Simulation summary

formula; space group; experiment; theory; result
C13H20O5; P2_1; -; r2SCAN+rVV10 shifted to the HSE06 gap; "refractive index at 589 nm for light polarized along b 1.58; refractive index at 45° from [001] at a wavelength of 589 nm 1.59; refractive index at 589 nm for light polarized at 38° to a 1.63"
BiMnS2Br; C2/m; -; r2SCAN shifted to the HSE06 gap; "refractive index at 29° from [001] at a wavelength of 589 nm 2.80; refractive index at 589 nm for light polarized at 32° to a 3.09; refractive index for 589 nm light polarised at an angle of 7° to the b-axis 3.13"
LuInI6; C2; -; r2SCAN+rVV10 shifted to the HSE06 gap; "refractive index approximately perpendicular to (001) at a wavelength of 589 nm 2.31; refractive index at 589 nm for light polarized at 3° to a 2.42; refractive index at 589 nm for light polarized along b 2.42"
Cu3NiCl8; C2/m; -; r2SCAN+U+rVV10 shifted to the HSE06 gap; "n(589 nm) nearly ⊥ bc 1.92; refractive index at 9° from [001] at a wavelength of 589 nm 2.21; refractive index at 589 nm for light polarized along b 2.24"
Ca2Hf3O8; C2/m; -; r2SCAN shifted to the HSE06 gap; "n(589 nm) nearly ⊥ bc 1.85; refractive index at 5° from [001] at a wavelength of 589 nm 1.93; refractive index at 589 nm for light polarized along b 1.94"
Zr2MoO4(PO4)2; Pbcn; -; r2SCAN shifted to the HSE06 gap; "index of refraction for a-polarized light (589 nm) 1.79; refractive index at 589 nm for light polarized along b 1.81; refractive index at 589 nm for light polarized along c 1.80"
Rb2P3; Fddd; -; r2SCAN+rVV10 shifted to the HSE06 gap; "index of refraction for a-polarized light (589 nm) 4.01; refractive index at 589 nm for light polarized along b 4.47; refractive index at 589 nm for light polarized along c 2.23"
Cu6OF11; P1; -; r2SCAN shifted to the HSE06 gap; "refractive index for 589 nm light polarised at an angle of 50° to the b-axis 2.25; refractive index at 39° from [001] at a wavelength of 589 nm 2.57; refractive index at 589 nm for light polarized at 44° to a 2.91"
Ra2HgO2Br2; C2/m; -; r2SCAN+rVV10 shifted to the HSE06 gap; "refractive index at 589 nm for light polarized along b 1.91; refractive index approximately perpendicular to (001) at a wavelength of 589 nm 1.92; refractive index at 589 nm for light polarized at 5° to a 2.00"
K2Ti2O5; C2/m; -; r2SCAN shifted to the HSE06 gap; "refractive index at 589 nm for light polarized along b 1.80; n(589 nm) nearly ⊥ bc 1.85; refractive index at 8° from [001] at a wavelength of 589 nm 1.94"
C14H17FN2O2S; P2_1; -; r2SCAN+rVV10 shifted to the HSE06 gap; "refractive index at 589 nm for light polarized along b 1.69; refractive index at 589 nm for light polarized at 3° to a 1.73; refractive index approximately perpendicular to (001) at a wavelength of 589 nm 1.86"
Na2CoSi4O10; P-1; -; r2SCAN+U shifted to the HSE06 gap; "refractive index for 589 nm light polarised at an angle of 34° to the b-axis 1.58; refractive index at 589 nm for light polarized at 12° to a 1.58; refractive index at 24° from [001] at a wavelength of 589 nm 1.59"
RbHf2Br9; P2/c; -; r2SCAN+rVV10 shifted to the HSE06 gap; "refractive index at 589 nm for light polarized along b 2.02; refractive index at 589 nm for light polarized at 45° to a 2.03; refractive index at 23° from [001] at a wavelength of 589 nm 2.04"
BaSrAg2S2F2; P4mm; -; r2SCAN shifted to the HSE06 gap; "refractive index at 589 nm (E ⊥ c) 2.35; refractive index at 589 nm for light polarized along c 2.29"
monoclinic MnGeO3; -; MnGeO3 (orthopyroxene (enstatite type), Pbca): refractive index = 1.834 (single crystal, at 589 nm, greatest principal value); r2SCAN+U shifted to the HSE06 gap; "refractive index at 39° from [001] at a wavelength of 589 nm 1.90; refractive index at 589 nm for light polarized along b 1.91; refractive index at 589 nm for light polarized at 50° to a 1.93"
Nb2Te9; P-1; -; r2SCAN+rVV10 shifted to the HSE06 gap; "refractive index at 589 nm for light polarized at 21° to a 3.74; RI (λ = 589 nm, close to the ac-plane normal) 3.63; refractive index at 25° from [001] at a wavelength of 589 nm 3.77"